double perovskite NaLaMgWO6 (space group No. 12)
functional: r2SCAN
principal EFG component Vzz at the Na site: -0.88 ×10²¹ V/m²
EFG asymmetry parameter η at the Na site: 0.10
unsigned quadrupole coupling constant (QCC) of Na: 2.22 MHz
frequency of the uppermost Na NQR line: 1.11 MHz
principal EFG component Vzz at the La site: -13.6 ×10²¹ V/m²
EFG asymmetry parameter η at the La site: 0.40

S3 Sr1 Th1 (space group No. 62)
functional: r2SCAN+rVV10 shifted to the HSE06 gap
long-wavelength limit of the optical refractive index n∞: 2.45
ion-clamped dielectric constant: 5.98
real part of the complex refractive index at 589 nm: 2.59
long-wavelength Δn: 0.012
birefringence (λ = 589 nm): 0.002
Abbe value: 13

In1 Mg5 Pt4 (space group No. 123)
functional: r2SCAN
optical dielectric constant (real part, 633 nm): -16
ε2 at 633 nm: 18

Cs3Ca2PaTe6 (space group C2/m)
functional: r2SCAN+rVV10
number of 5p electrons per cesium atom in filled states: 6.0
centroid of the occupied Cs 5p PDOS (E_VBM = 0): -8.23 eV
number of 6d electrons per protactinium atom in filled states: 2.8
number of 5f electrons per protactinium atom in filled states: 1.7
centroid of the occupied Pa 5f PDOS (E_VBM = 0): -0.49 eV
number of 5s electrons per tellurium atom in filled states: 1.8

Hf1 In2 S3 (space group No. 11)
functional: HSE06
computed min. direct gap: 0.69 eV
computed energy gap including spin-orbit interaction: 0.11 eV
computed SOC-corrected minimum direct gap: 0.69 eV

LaCrSe3 (space group Pnma)
functional: r2SCAN
centroid of the occupied Se 4p PDOS (E_VBM = 0): -3.18 eV

Br6 Mg1 Sn2 (space group No. 12)
functional: r2SCAN+rVV10
principal EFG component Vzz at the Mg site: -0.92 ×10²¹ V/m²
EFG asymmetry parameter η at the Mg site: 0.51
unsigned quadrupole coupling constant (QCC) of Mg: 4.41 MHz
frequency of the uppermost Mg NQR line: 1.26 MHz
principal EFG component Vzz at the Sn site: -5.21 ×10²¹ V/m²
EFG asymmetry parameter η at the Sn site: 0.81

Al1 Ba2 Pd2 (space group No. 15)
functional: r2SCAN
N(EF): 0.28 per eV per atom